Calculated properties

At the PBEsol level, lead replacing bismuth (Pb(Bi)) in U3Bi4 (I-43d) (with 12.5% lead) shows a density of states within about 0.4 eV of the Fermi level of 2.830 states/eV per atom, a spin polarisation near the Fermi level of 77.51 %, a net spin moment of the cell of 13.28 μB and a largest spin moment on one atom of 2.091 μB.
According to HSE06+D3, a 2D sheet of mercury(II) bromide (P-3m1) (1L nanosheet) has a cleavage energy of 0.15 J/m².
At the r2SCAN level, a neutral As vacancy (next to 4 Ga) in In3Ga2As2Sb3 (Imm2) (30-atom cell) shows a mean outward shift of the defect site's first shell of neighbours of 0.106 Å and a largest shift of a host atom of 0.736 Å.
According to PBEsol, Ni2Pd2Cu (Cmcm) has a volume of 12.4 Å³ per atom.
At the B3LYP level, niobium replacing germanium (Nb(Ge)) in ilmenite-type zinc metagermanate (with 25% niobium) shows a calculated widest gap near the Fermi level of 3.010 eV, a calculated gap between filled and empty levels of 0.694 eV, a net spin moment of the cell of 1 μB and a largest spin moment on one atom of 0.547 μB.
At the PBEsol level, a neutral tellurium vacancy defect (Vac(Te)) in HgZn3Se3Te (P3m1) (32-atom supercell, referenced to the pure elements) shows a formation energy of 0.19 eV.
At the optPBE-vdW level, a 2D sheet of 1T'-tungsten telluride (P21/m) (1L nanosheet) shows a density of states within about 0.2 eV of the Fermi level of 0.154 states/eV per atom.
At the PBEsol+SOC level, a neutral gadolinium vacancy defect (Vac(Gd)) in CsGdS2 (P63/mmc) (supercell of 32 atoms) (remark: doubtful) shows a largest spin moment on one atom of 6.732 μB and a largest orbital moment on one atom, in size of 0.034 μB.
At the r2SCAN level, cobalt replacing palladium (Co(Pd)) (site 5 of 5) in MnPd12Au3 (P4/mmm) (site fraction 1/24) shows a density of states within about 0.4 eV of the Fermi level of 0.898 states/eV per atom, a spin polarisation near the Fermi level of -14.77 % and a largest spin moment on one atom of 4.266 μB.
At the BEEF-vdW level, Ti3AlC (R-3m) shows a density of states within about 0.4 eV of the Fermi level of 0.711 states/eV per atom.
At the SevenNet-0 (machine-learned potential) level, TiZn6 (R-3m) shows a volume of 15.6 Å³ per atom.
At the r2SCAN+rVV10 level, a neutral chlorine vacancy defect (Vac(Cl)) (2-fold site) in potassium magnesium trichloride (P4/mbm) (40-atom supercell, referenced to the pure elements) shows a formation energy of 4.98 eV.
According to optB88-vdW, a slab cut parallel to the (11-20) plane of TaWC2 (thickness ~7 Å, Mo replacing the outermost Ta atoms) has a calculated band gap of 0.00 eV.
At the optB88-vdW level, indium replacing silicon (In(Si)) (site 5 of 5) in PtNi3Si5 (P3m1) (site fraction 1/20) (remark: doubtful: it includes the strain energy of another functional's geometry) shows a substitution energy of 1.35 eV.
According to PBEsol, a neutral Cu-on-Si antisite in Zr2Cu2GeSiSb2 (P-4m2) (32-atom cell) has a density of states within about 0.4 eV of the Fermi level of 0.271 states/eV per atom.
At the PBEsol level, Ir5CuAl4(110) surface (P4/mmm) (6.3-Å-thick slab) shows a surface energy of 2.42 J/m².
At the r2SCAN level, Hg incorporated on the Sc sublattice in strontium scandate (Fd-3m) (1 in 8) shows a mean distance from the doped site to its 6 nearest neighbours of 2.348 Å and a change in volume per atom of 2.270 %.
According to AM05, Y3ScIn4(110) surface (P4/mmm) (12.9-Å-thick slab) has a calculated band gap of 0.00 eV.
At the HISS level, Pd3Au4Cu(010) surface (C2/m) (10.0-Å-thick slab) (remark: doubtful: it includes the strain energy of another functional's geometry) shows a surface energy of 1.26 J/m².
According to r2SCAN+SOC, Y2PtSi(001) surface (P21/m) (21.9-Å-thick slab) (remark: doubtful: it includes the strain energy of another functional's geometry) has a surface energy of 1.31 J/m².
At the TASK level, In3Ga2P5(010) surface (Imm2) (10.1-Å-thick slab) shows an ionization energy of 5.21 eV.
According to r2SCAN, Cd6Zn6S9Te2Se (P31m) has a density of 4.835 g/cm³, a mean distance to the nearest neighbour of 2.420 Å, a lattice constant a of 7.071 Å, a lattice constant c of 13.40 Å, a mean distance from Se to its 4 nearest neighbours of 2.494 Å and a mean distance from Te to its 4 nearest neighbours of 2.648 Å.
According to r2SCAN, manganese replacing cobalt (Mn(Co)) in CoPd5 (R32) (site fraction 1/4) has a density of states within about 0.4 eV of the Fermi level of 1.091 states/eV per atom, a spin polarisation near the Fermi level of -32.16 %, a net spin moment of the cell of 16.76 μB and a largest spin moment on one atom of 4.286 μB.
According to r2SCAN, a sheet of WMoSeTe3 (remark: doubtful) has an electron affinity of 4.02 eV.
According to r2SCAN+D3(BJ), a neutral gallium vacancy defect (Vac(Ga)) (site 3 of 5) in In3Ga5Se8 (P3m1) (supercell of 64 atoms) (remark: doubtful: the moment doesn't fit the electron count, so bands are partly filled on this k-mesh) has a net spin moment of the cell of 0.779 μB and a largest spin moment on one atom of 0.069 μB.
According to PBEsol, a neutral Ni-on-Ge antisite in Mn2Ni3Ge (R-3m) (24-atom cell) has a density of states within about 0.4 eV of the Fermi level of 0.761 states/eV per atom, a spin polarisation near the Fermi level of -20.67 %, a net spin moment of the cell of 33.95 μB and a largest spin moment on one atom of 3.619 μB.
According to HSE06, a neutral oxygen interstitial (O(i)) in AgHg2InS4 (I-42m) (supercell of 32 atoms) has a calculated widest gap near the Fermi level of 1.056 eV and a calculated gap between filled and empty levels of 1.056 eV.
At the BEEF-vdW level, CaZnGe (P63/mmc) (remark: doubtful: it includes the strain energy of another functional's geometry) shows a formation energy of -0.51 eV per atom.
At the r2SCAN+SOC level, tantalum replacing tungsten (Ta(W)) (site 5 of 5) in W5MoN6 (P3m1) (site fraction 1/20) (remark: doubtful: it includes the strain energy of another functional's geometry) shows a substitution energy of -1.23 eV.
According to PBEsol, the (001) surface of VCr2Pt8 (Immm) (11.5 Å film) has a calculated band gap of 0.00 eV.
As measured, CuP2 (P21/c) has a formation enthalpy of -29 kcal/mol (298 K). According to MACE-MPA-0 (machine-learned potential), CuP2 (P21/c) has a formation energy of -0.12 eV per atom.
At the LDA level, K2CdO2(010) surface (Pbcn) (9.2-Å-thick slab) shows a calculated smallest direct gap of 1.397 eV.